Calculated properties

With transition-state theory on rev-vdW-DF2//r²SCAN+rVV10, we obtain for the reaction O-H* + O-SiCl3* → (O)2SiCl2* + HCl (later ligand exchange; following O-H* + SiCl4 → O-SiCl3* + HCl; the grafted Si is bonded to one O of the surface) on amorphous InGaZnO<sub>4</sub> surface with an OH density of 6.9 nm⁻² (cell cross-section 1.16 nm² parallel to the surface) (remark: r2SCAN+rVV10 missed its lab check on barriers; may be largely strain; one patch of a glass that a learned potential made) a decadic logarithm of the kinetic constant for passing over the barrier, k in s⁻¹, at 100 °C of 3.5, a decadic logarithm of the kinetic constant for passing over the barrier, k in s⁻¹, at 200 °C of 5.0, a decadic logarithm of the kinetic constant for passing over the barrier, k in s⁻¹, at 300 °C of 6.1 and a decadic logarithm of the kinetic constant for passing over the barrier, k in s⁻¹, at 400 °C of 6.8.
With transition-state theory on r²SCAN+rVV10, we obtain for the reaction MoOF4 → MoOF3* + F* at a full inhibitor layer of (dimethylamino)trimethylsilane (bound by SiMe3(NMe2) → SiC5H14N* + ½ H2; 2.0 per nm²) on bare (110) face of molybdenum (cell footprint 1.54 nm², gas pressure set to 10 Pa) (remark: not checked against measurements; the inhibitors move aside, over an unknown barrier; the product can fall back, so it assumes a further step that takes 1 s; with estimated vibrations) a common logarithm of the net per-site reaction rate in s⁻¹ at 250 °C, competition from other reactions ignored of 0.2, a common logarithm of the net per-site reaction rate in s⁻¹ at 400 °C, competition from other reactions ignored of 0.2 and a common logarithm of the net per-site reaction rate in s⁻¹ at 550 °C, competition from other reactions ignored of 0.1.